At the HSE06+D3(BJ) level, Sb substituting for Ge (Sb(Ge)) (next to 1 Ge and 3 P) in Ge₃AsP₂ (C2/m) (substituted fraction x = 1/18) (remark: doubtful: it includes the strain energy of another functional's geometry) shows an energy of substitution of 1.6 eV.

According to PBEsol, LaYCu₂Hf₄N₈ (Amm2) has a GH of 127.7 GPa, a Young's modulus (Voigt–Reuss–Hill average) of 318.9 GPa, a maximum zone-centre vibrational frequency of the computational cell of 734.5 cm^-1, a ΔH_mix relative to LaCuHf₂N₄ (Cmcm) and YCuHf₂N₄ (Cmcm) of 3.276 meV per atom, a VRH Poisson's ratio of 0.249 and a longitudinal acoustic velocity (polycrystalline average) of 6.138 km s⁻¹.

At the SevenNet-l3i5+D3(BJ) (machine-learned potential) level, LiLa₂NbO₆ (P2₁/c) shows a GH of 48.72 GPa, a Young's modulus (Voigt–Reuss–Hill average) of 126.3 GPa, a VRH Poisson's ratio of 0.296, a longitudinal acoustic velocity (polycrystalline average) of 5.269 km s⁻¹, a shear sound speed (polycrystalline) of 2.834 km s⁻¹ and an elastic Debye temperature θD of 401.0 K.

At the r2SCAN level, Ta₄NiP (101) (P4/mcc) (t_film = 3.8 Å) shows a mean NN distance of 2.499 Å, a vertical distance between the film's topmost and bottommost nuclei of 2.645 Å and a separation of the closest pair of atoms of 2.368 Å.

At the HSE06 level, the (110) surface of Fr2NaAsBr6 (Fm-3m) (15.6 Å film) shows a theoretical Eg of 3.4 eV.

According to r2SCAN, ScTi₃In₃ (0001) (P6₃/m) (t_film = 7.0 Å) has a density of electronic states g(E) within roughly 0.2 eV on either side of the Fermi level of 1.429 states/eV per atom.

At the PET-OMat-S (machine-learned potential) level, Sc₄TiIn₅ (P4/mmm) shows a lowest zone-center optical phonon frequency (negative if imaginary) of 43.85 cm^-1.

According to PBEsol, Pt substituting for Ni in Co2Ni2Cu3 (R-3m) (25% Pt) has a lattice parameter a of 2.523 Å, a lattice parameter c of 42.95 Å, an avg. dopant–NN distance (12 neighbors) of 2.585 Å and a per-atom volume change ΔV/V0 of 4.679 %.

At the SOGGA level, HfZrSn (P31m) shows a density of electronic states g(E) within roughly 0.4 eV on either side of the Fermi level of 0.582 states/eV per atom.

At the r²SCAN+SOC level, Li substituting for Ag (Li(Ag)) (4-fold site) in LaAg₂Al₂ (Cmme) (substituted fraction x = 1/12) shows a density of electronic states g(E) within roughly 0.4 eV on either side of the Fermi level of 0.561 states/eV per atom.

At the MACE-MPA-0 (machine-learned potential) level, KCdBiCl₆ (112̄0) (P312) (t_film = 10.4 Å) shows a surface energy of 0.2 J/m2.

According to optB88-vdW, the (110) surface of Hf3ZrPd2 (P4mm) (6.9 Å film) has a density of electronic states g(E) within roughly 0.2 eV on either side of the Fermi level of 1.294 states/eV per atom.

According to BEEF-vdW, Ni substituting for Cu (Ni(Cu)) in Co₂AgCu (I4/mmm) (substituted fraction x = 1/9) (remark: doubtful: it includes the strain energy of another functional's geometry) has an energy of substitution of -0.1 eV.

According to optB88-vdW, V2Au (Fmmm) has a density of electronic states g(E) within roughly 0.4 eV on either side of the Fermi level of 0.896 states/eV per atom.

According to BEEF-vdW, SrZrPdTe₃ (010) (P2₁/m) (t_film = 4.1 Å) has an ionization potential of 5.0 eV.

According to HSE06, Zn₆S₂TeSe₃ (P1) has a volume per atom of 23 A^3/atom.